First-principles data

gas-phase reaction Ge(dmap)2 + H2O → Ge(OH)(dmap) + Hdmap, dmap: 1-dimethylamino-2-propoxo by PBE0-D3(BJ) (remark: not checked against measurements) -> reaction enthalpy at 298 K 24.6 kJ/mol, reaction entropy at 298 K and 1 bar 53 J/(mol K)
alpha-quartz SiO2 (space group P3221), Mg on Si's site next to interstitial H, net spin 0 μB at charge +1 and 1 μB at charge 0, in a metastable form at charge 0 by DD-r2SCAN (remark: it has rearranged away from the named sites; a lower electronic state was found; one vibration describes it poorly; from an extrapolated curve; such barriers missed their lab check, and real ones can be far lower) -> classical electron-capture energy barrier from the crossing of the configuration-coordinate curves, initial charge +1 0.27 eV
C in place of one Si atom 0.4 Å below the Si-terminated TaSi2(10-12) surface, C relaxes off the site by BEEF-vdW on rescaled rev-vdW-DF2 geometries (remark: the same calculation in rev-vdW-DF2 missed its lab check on pure metals) -> substitution energy of C for Si (C referenced to gas-phase CH₄ minus 2 H₂, Si to solid Si) 3.22 eV, E_seg (vs. equivalent site 4.2 Å deep, negative when this site is preferred) -1.09 eV
hydroxylated monoclinic ZrO₂(1̄11) facet bearing 4.5 bridging OH groups per square nanometer, reaction [C5H13O2Si]* + Hf(NMe2)4 → NMe2* + [C5H13O2Si]Hf(NMe2)3* (Hf(NMe2)4 = tetrakis(dimethylamido)hafnium) at a full inhibitor layer of trimethoxy(propyl)silane (bound by Si(nPr)(OMe)3 + H* → SiC5H13O2* + CH4O; 2.3 per nm²), 1.33 nm² cell by optB88-vdW//r2SCAN+rVV10 (remark: not checked against measurements; from a constrained structure, not a true saddle) -> transition-state energy referenced to the reactants at infinite separation 3.17 eV, activation energy Ea referenced to the adsorbed state 3.97 eV
GaN (wurtzite), B content 25% of cation sites, stress-free, one quasi-random Ga36B12N48 cell, single domain by HSE06 (remark: not checked against measurements) -> elastic stiffness coefficient c11 (Voigt notation) 433 GPa, elastic stiffness coefficient c12 (Voigt notation) 147 GPa, elastic stiffness coefficient c13 (Voigt notation) 109 GPa, elastic stiffness coefficient c33 (Voigt notation) 425 GPa, elastic stiffness coefficient c44 (Voigt notation) 119 GPa
a shorted capacitor of polar (Pca21) Hf0.5Zr0.5O2 (111) between Ru(0001) electrodes, 6 cation planes thick, ordered alloy, hcp Ru strained to fit the film, abrupt single-domain model, polarization counted from cubic fluorite, polarized from bottom to top, with one added O atom in the top electrode, one per 45 Å², neutral cell, planes counted from the interface that the polarization points away from by r2SCAN+rVV10 (remark: not checked against measurements) -> average atoms-in-molecules (AIM) charge per cation in cation layer 1 2.57 e, average atoms-in-molecules (AIM) charge per cation in cation layer 2 2.67 e, average atoms-in-molecules (AIM) charge per cation in cation layer 3 2.67 e, average atoms-in-molecules (AIM) charge per cation in cation layer 4 2.67 e, average atoms-in-molecules (AIM) charge per cation in cation layer 5 2.67 e, average atoms-in-molecules (AIM) charge per cation in cation layer 6 2.53 e
4H-carborundum, complex formed by a Si vacancy and F at an interstitial site, 4H polytype, charge -1, spin 1, on the hexagonal site of Si, about Cs symmetry, nucleus: Si with 4 C at 1.82 to 1.90 Å, 1.82 Å from the atom with the most spin, mean of 4 alike by PBEsol on HSE06 geometries (remark: the isotropic part lacks core polarization) -> isotropic hyperfine interaction with the ²⁹Si nucleus 9.15 MHz, ²⁹Si dipolar hyperfine coupling T (A∥ = a_iso + 2T) 0.16 MHz
the reaction H2O* → OH* + H* on Si-terminated NiSi2(111) by rev-vdW-DF2 (remark: this method missed its lab check) -> barrier height from the adsorbed reactant to the transition state 0.49 eV, transition-state energy relative to the gas-phase reactant 0.23 eV
MFM capacitor at V = 0 (film: Pca21 ZrO₂ (001), both electrodes: ZrN (111) with Zr termination), 8 cation planes thick, rock-salt ZrN strained to fit the film, abrupt single-domain model, polarization counted from cubic fluorite by r2SCAN+rVV10 (remark: this method missed its lab check; the electrode is strained by up to 6.2%; a band edge is near the Fermi level in r2SCAN+rVV10, so carriers may spill into the film; includes any change in the interface's bonding) -> electron barrier change ΔΦn upon polarization switching (away from the electrode minus toward it) 0.39 eV, change in electron barrier height on polarisation reversal (away from the electrode minus towards it, rescaled to a thick film) 0.45 eV, effective screening length 0.037 Å
hexagonal wurtzite Al₀.₆₇Sc₀.₃₃N(0001) slab between the C-terminated (111) surfaces of two TiC electrodes shorted together, 8 cation planes thick, ordered alloy with zigzag chains of the rarer cation, rock-salt TiC strained to fit the film, single domain, at the interface that the polarization points toward by r2SCAN+rVV10 (remark: not checked against measurements; the electrode is strained by up to 7.1%; an electrode reconstructed; an interface reacted) -> interfacial Al–C contact density (Al in the film, C in the electrode) 7.2 per nm², minimum distance between Al in the film and C in the electrode 2.08 Å, interatomic distance averaged over Al(film)···C(electrode) contacts 2.09 Å, interfacial Sc–C contact density (Sc in the film, C in the electrode) 7.2 per nm², minimum distance between Sc in the film and C in the electrode 2.38 Å, interatomic distance averaged over Sc(film)···C(electrode) contacts 2.48 Å
Si dangling bond backed by two C and one N near the nitrided SiO₂/4H-SiC(112̄0) interface, 0.6 Å into the 4H-SiC from interface 1, total charge 0, reaction: Si• + H2O → Si-OH + H by LC-ωPBE (remark: one path at one site in one model; an end point may not be fully relaxed; more than one step, with one saddle converged; not checked against measurements) -> saddle-point energy relative to the neutral dangling bond and H₂O at infinite separation 1.18 eV
Si(111), with one Br on each top Si atom, etch step (*Si)3SiBr + HBr(g) → (*Si)2SiBr2 + *SiH (HBr breaking the Si-Si back bond), 1.15 nm² cell by RPBE//r2SCAN+rVV10 (remark: not checked against measurements) -> reactant adsorption energy before reaction (negative means binding) 0.06 eV, ΔE_rxn (separated reactants → product) 3.32 eV
amorphous InGaZnO4 (cooled at 3 K/ps), In atom (bonded to 5 O and 1 H; to 6 O without the defect; 2.06 Å from the defect) at an O vacancy holding one H (charge +1; as H on metal; the missing O was bonded to 2 In and 1 Zn; nearest metals Zn at 1.8 Å, In at 2.1 Å, In at 2.1 Å, Ga at 3.3 Å and Zn at 3.5 Å) by LAK on r2SCAN geometries (remark: such values missed their lab check, which had only other elements; a learned potential made the glass; the sign means little, as η is near 1) -> nuclear quadrupole interaction constant C_Q(¹¹⁵In) 70 MHz
hydrolysis of the Si–O bond in Si(OH)₃-OGa(OH)₂(H₂O) (gallium silicate cluster model) by water in aqueous solution, 3 further explicit waters, in pure water, an alternative to the lowest path found, associative path by PBE0-D3(BJ)/SMD//B3LYP-D4 (remark: this method missed its lab check; the metal has fewer neighbors than in many solids, so may react far more easily than its film; the metal may hold too few waters; forms with a further bridge, which can be much lower, were left out) -> free energy of activation ΔG_act (25 °C, max. rise from reactants or any prior minimum) 78.4 kJ/mol
the gas-phase reaction Mo(NMe2)5 → Mo(NMe2)4 + NMe2 by a collision-limit estimate on r2SCAN-D4//PBE0-D3(BJ) (remark: not checked against measurements) -> log10 of the upper-bound first-order rate constant (s⁻¹) in the high-pressure limit at 200 °C 4.3, log10 of the upper-bound first-order rate constant (s⁻¹) in the high-pressure limit at 300 °C 6.9, log10 of the upper-bound first-order rate constant (s⁻¹) in the high-pressure limit at 400 °C 8.8
Si (Fd-3m) with As on 1.56% of the Si sites (7.7×10²⁰ cm⁻³), periodic array of neutral dopants, at the undoped r2SCAN lattice, no spin-orbit coupling by r²SCAN (remark: the same calculation in HSE06 missed its lab check) -> m*_opt (undoped host, rigid bands, same electron concentration) 0.362 m₀, unscreened plasma energy of the undoped host in the rigid-band approximation at the same electron concentration 1.72 eV